wurtzite ZnO with Na on 4.17% of the cation sites and B on 4.17% of the cation sites (stress-free, one quasi-random Zn44Na2B2O48 cell) was studied in LDA (remark: not checked against measurements), where its electromechanical coupling coefficient k_t² equals 6.9 %.
Within ωB97M-V with measured sublimation enthalpies and rev-vdW-DF2's formation energy of the solid, the reaction WOCl4(g) + 5/2 Si2H6(g) → WSi2(s) + 2 SiCl2(g) + SiO(g) + 15/2 H2(g) (remark: this method missed its lab check) is found to have a reaction enthalpy ΔH at T = 298 K of -0.64 eV.
Within LDA, the SnS-type SnSe monolayer (biaxial strain ε = +4%, relaxation started from a polar configuration) (remark: not checked against measurements) is found to have an in-plane 2D stress along armchair (negative if compressive) of 1.79 N/m and a σ_zigzag (2D, tension positive) of 2.49 N/m.
Within CCSD(T)//ωB97X-D3(BJ), the Cl⁻ + MoCl₂I⁺ ion-pair channel of gas-phase MoCl₃I under electron impact (remark: not checked against measurements; some of this molecule's thresholds have a large triples correction) is found to have a thermochemical onset at 0 K of 8.51 eV.
Within HSE, beryllium- and hafnium-codoped wurtzite AlN, with 12.5% and 12.5% of cation sites occupied, respectively (no applied stress, one SQS realization with cell contents Al₃₆Be₆Hf₆N₄₈, uniformly poled (one domain)) (remark: the same calculation in r2SCAN+rVV10 missed its lab check) is found to have a piezoelectric strain constant d33 of 12.0 pm/V, a piezoelectric strain constant d31 of -4.7 pm/V, a piezoelectric strain constant d15 of -1.7 pm/V and a film piezoelectric modulus d33,f under substrate clamping, along c of 7.68 pm/V.
the reaction Mo((CH3)3CNH2)((CH3)3CN)(NH2)* → Mo((CH3)3CN)(NH2)* + (CH3)3CNH2* on Mo/N-terminated β-Mo2N(001) was studied in harmonic transition-state theory on optB88-vdW//rev-vdW-DF2 (remark: the same calculation in rev-vdW-DF2 missed its lab check on barriers; the saddle is mainly another motion than the bond's breaking), where its log10(kf/s⁻¹) at 200 °C equals 9.2, its log10(kf/s⁻¹) at 300 °C equals 10.1 and its log10(kf/s⁻¹) at 400 °C equals 10.7.
Within RPBE, Si substituting for Ni at the coincidence interface of NiAl(110) with Si-terminated 3C-SiC(111) (one solute per 1.16 nm² of interface, lattice-matched at 10:14 surface cells with a 10.9° twist, mismatch strain of 1.4% and -0.6% taken up by SiC) (remark: not checked against measurements; an idealized interface, with no sites tried inside the SiC) is found to have a solute binding energy at the most stable site relative to a substitutional site in bulk NiAl, negative if bound of -0.90 eV.
Within r2SCAN+rVV10, the reaction Mo(C6H6)2 → Mo(C6H6)* + C6H6 at a full inhibitor layer of acetylacetone (enol) (bound by Hacac + NH2* → C5H7O2* + NH3; 3.4 per nm²), less one molecule per cell, on a-Si₃N₄ with 4.3 NH₂/nm² and 4.3 NH/nm² (A = 1.16 nm² per cell) (remark: not checked against measurements; a structure isn't fully relaxed; an unconfirmed saddle; its edge-sharing tetrahedra may be unusually reactive; one patch of a glass that a learned potential made; the slab has a lower form) is found to have a transition-state level, with the zero of energy at the separated reactants of 1.76 eV and a shift of the transition-state energy by the inhibitor, inhibited less uninhibited surface, each at its best site of 0.49 eV.
Within HSE06 ΔSCF on r2SCAN+rVV10 geometries, a surface O atom (bonded to H and Hf, and to W of the adsorbate; donating an H bond to O; 0.1 Å above the adsorbate-free surface's top heavy atom) beside intact adsorbed WF6 on OH-terminated m-HfO₂(1̄11) (terminal OH: 2.3 nm⁻², bridging OH: 2.3 nm⁻²) (θ = 0.76 nm⁻²) (remark: its lab check passed, but had no case like this) is found to have a BE(O 1s) relative to E_vac of the surface prior to adsorption (single-line experimental calibration) of 537.28 eV and an O 1s relative binding energy (substrate line set to zero) of 2.08 eV.
Within B2GP-PLYP-D3(BJ)//ωB97X-D3(BJ), the gas-phase reaction e + VCl₄ → VCl₃ + Cl⁺ + 2e (remark: not checked against measurements) is found to have a thermochemical onset at 0 K of 16.22 eV.
θ-CuGa₂ in P4/mmm was studied in LAK (remark: not checked against measurements), where its resistivity–mean free path product for transport along a, constant-λ approximation equals 9.17 ×10⁻¹⁶ Ω m², its ρ₀λ product along c (constant mean free path approximation) equals 14.7 ×10⁻¹⁶ Ω m² and its product of bulk resistivity and electron mean free path, averaged over current directions, with constant mean free path equals 10.5 ×10⁻¹⁶ Ω m².
Within LDA on r2SCAN+rVV10 geometries, a free-standing Hf₀.₅Zr₀.₅O₂ slab (parent phase: tetragonal P42/nmc, orientation: (001), cation layers: 2) (Miller indices referred to a 3.6 × 3.6 × 5.2 Å cell, alternating Hf and Zr planes, 2 H₂O adsorbed per 26 Å² cell on each surface) (remark: the same calculation in r2SCAN+rVV10 missed its lab check; the film left that phase as it relaxed, and what it became depends on the search; the bare film was held to its symmetry) is found to have an average adsorption energy E_ads per H₂O molecule, referenced to the clean slab (negative if favourable) of -1.782 eV.
gaseous Mo(NtBu)H (name: (tert-butylimido)hydridomolybdenum) was studied in ωB97M-V without VV10//ωB97X-D3(BJ), where its net dipole moment equals 1.29 D.
the reaction BH2* → BH* + H* on Ir(211) was studied in r2SCAN+rVV10//rev-vdW-DF2 (remark: not checked against measurements), where its surface reaction energy ΔE, each adsorbate in its own cell equals -0.90 eV.
The CTB on (101̄2) in Cd in P6₃/mmc (laterally displaced from the ideal structure) was studied in PBEsol on r2SCAN geometries (remark: not checked against measurements), where its planar fault energy equals 52.2 mJ/m².
interstitial carbon in the asymmetric Σ75 52.2° grain boundary (3 4̄ 0)/(2 1̄1 10) of body-centred cubic tungsten (MLFF-screened site, rank 3 out of 135 counting from the most stable, areal solute concentration 0.66 atoms/nm²) was studied in r²SCAN, where its closest C-W approach equals 2.12 Å, its Bader charge of the C solute equals -1.47 e and its volume of the Voronoi polyhedron around the C solute equals 12.4 Å³.
the reaction BC* → B* + C* on Al/Ni-terminated NiAl(110) was studied in optB88-vdW//rev-vdW-DF2 (remark: the same calculation in rev-vdW-DF2 missed its lab check; the saddle has no imaginary mode on a rigid slab), where its transition-state energy relative to the adsorbed reactant equals 1.27 eV.
Within r²SCAN, an O vacancy in a stack of monoclinic HfO2(010) between Mo(110) electrodes (9.6 Å from the electrode's outer plane at interface 2, in the monoclinic HfO2, at a site bonded to 3 Hf, 9.4×10¹³ per cm²) (remark: one site in one model; not checked against measurements) is found to have a defect formation energy at the electrode Fermi level, referenced to O₂ molecules of 6.85 eV, an energy to transfer this site's O into an inner interstitial site of the electrode (negative if energetically favourable) of 6.08 eV and an energy to move O from this site to the nearer interface (negative if favorable) of 1.93 eV.
Within LAK on r2SCAN geometries, an O atom (bonded to 2 In and 2 Zn at 1.97 to 2.16 Å) in a-InGaZnO₄ obtained at a quenching rate of 270 K ps⁻¹ (defect-free, melt-quenched sample 4) (remark: such values missed their lab check; a learned potential made the glass) is found to have a NQCC C_Q for ¹⁷O of -1.77 MHz.
In-site Al complexed with added H near the boundary between amorphous Al₂O₃ and the (001) face of bixbyite In₂O₃ (in bixbyite In₂O₃, 6.6 Å from interface 1) was studied in HSE (remark: one site in one model; its depth differs with its charge), where its net spin moment, q = +2 equals 1 μ_B and its largest atomic Hirshfeld spin population, on O, charge state +2 equals 0.48 μ_B.
Within harmonic transition-state theory on r2SCAN+rVV10//rev-vdW-DF2, the surface reaction CH₂OH_ads → CHOH_ads + H_ads on TiN(100), N/Ti termination (remark: the same calculation in rev-vdW-DF2 missed its lab check on barriers) is found to have a log10(kf/s⁻¹) at 200 °C of -5.8, a log10(kf/s⁻¹) at 300 °C of -2.6, a log10(kf/s⁻¹) at 400 °C of -0.4 and a log10 of the reverse rate constant in s⁻¹ at 300 °C, per site at unit coverages of 7.1.
Within r2SCAN+rVV10, SF4 adsorbed on Si(100)-(2×1), with one OH and one H on each dimer, and every OH on the same side of the row (coverage 0.85 per nm², intact) (remark: at best metastable, as a reacted form is lower in r2SCAN+rVV10) is found to have a Q_Bader(adsorbate), net of -0.08 e and an adsorption-induced vacuum level shift of 0.28 eV.
the second transition state in the aqueous cleavage of the Hf-O bond of Hf(OH)3-OHf(OH)3 (a cluster model of HfO2) by HF2⁻ (no further explicit waters, etchant at 1 mol/L, a path on which the metal first binds the new group; at this point: Hf-F forms) was studied in B3LYP-D4/C-PCM, where its interatomic distance r(Hf-O) for the bond to the departing group equals 1.985 Å, its imaginary-mode frequency νi (magnitude) equals 87 1/cm, its r(Hf–F, forming) equals 3.007 Å and its ∠(forming bond, bond to LG) equals 85 °.
An O atom (bonded to 3 In; 3.97 Å from the defect) at interstitial H (charge -1; as a hydroxyl; nearest metals In at 2.4 Å, In at 2.7 Å, In at 2.7 Å, In at 2.7 Å and In at 2.8 Å) in indium zinc oxide (amorphous, 5 In per 1 Zn) was studied in r²SCAN (remark: such values missed their lab check; a learned potential made the glass; it may ionize in a larger cell; metals trap two of the electrons, and in HSE06 such forms are almost never as stable as charge +1), where its NQCC C_Q for ¹⁷O equals 5.45 MHz and its asymmetry ηQ of the quadrupole coupling tensor equals 0.65.
Within r2SCAN+rVV10, one HF molecule in amorphous SiOCN with 11% H (modelled as Si40O40N18C10H14) (at one cell's lowest site, centred 2.18 Å from the nearest atom of the undisturbed glass, closest contact H to O 1.50 Å, at rest) (remark: the glass is a bond-switching model; for the intact gas, which may also react with the glass) is found to have a highest harmonic frequency of the guest (host atoms fixed) of 2980 1/cm, a 2nd highest harmonic frequency from the guest-only partial Hessian of 940 1/cm, a 3rd highest harmonic frequency of the guest (host atoms fixed) of 900 1/cm, a harmonic vibrational frequency of the guest's 4th highest mode with the glass atoms frozen of 250 1/cm, a harmonic vibrational frequency of the guest's 5th highest mode with the glass atoms frozen of 120 1/cm and a harmonic vibrational frequency of the guest's 6th highest mode with the glass atoms frozen of 60 1/cm.
Within HSE06 on r2SCAN+rVV10 geometries, (Zn, Hf)-codoped GaN in the rocksalt structure (12.5% and 12.5% of cation sites, respectively) (unstressed, disorder represented by a single Ga₃₆Zn₆Hf₆N₄₈ quasirandom cell) (remark: this method missed its lab check) is found to have a computed energy gap (counting any defect levels) of 2.28 eV.
Within ωB97M-V//r2SCAN+rVV10, SiMe3(NMe2) adsorbed on hydroxylated hexagonal La2O3(0001), with 10.0 OH per nm² (0.83 intact molecules per nm²) (remark: not checked against measurements; one of several forms of this termination; the surface is metastable, as it has a lower form) is found to have an E_ads (negative for stable adsorption) of -0.79 eV.
EtCp adsorbed on Al/Ir-terminated IrAl(110) was studied in optB88-vdW//rev-vdW-DF2 (remark: the same calculation in rev-vdW-DF2 missed its lab check), where its formation energy relative to CH₄(g) and H₂(g) equals 5.73 eV.
Within rev-vdW-DF2//r2SCAN+rVV10, BuPO3H2 adsorbed on bare α-MoO3(010) (0.77 intact molecules per nm²) (remark: not checked against measurements) is found to have an E_ads (negative for stable adsorption) of -0.78 eV.
Within r²SCAN, Al₂O₃ in R3̄c (corundum structure, (011̄2)[01̄11] shear, all other stress components relaxed) (remark: not checked against measurements) is found to have an engineering shear strain γ at the ideal shear strength of 18.4 %.
WCoB in Pnma (r2SCAN cell and atomic positions, with c > a > b) was studied in HSE, where its areal ballistic conductance for transport normal to the (111) plane equals 0.222 ×10¹⁵ S/m².
A Ga atom (neighbours O at 1.88, 1.88, 2.03 and 2.06 Å; nearest metal Ga at 2.85 Å; 2.18 Å from the defect) with the most spin in its sphere at an O vacancy holding two H (charge +1; as one H on metal and a hydroxyl; the missing O was bonded to 3 Ga; nearest metals Ga at 1.8 Å, Ga at 1.9 Å, Ga at 2.3 Å, Zn at 2.8 Å and Ga at 3.0 Å) in gallium zinc oxide (amorphous, 5 Ga per 1 Zn) was studied in LAK on r2SCAN geometries (remark: a learned potential made the glass; this form is never the stable one in HSE06), where its l = 0 component of the spin population in the atom's PAW augmentation sphere equals 0.150 electrons, its p-projected spin density integrated over the atomic PAW sphere equals 0.107 electrons and its l = 2 spin population in the atom's PAW augmentation sphere equals 0.004 electrons.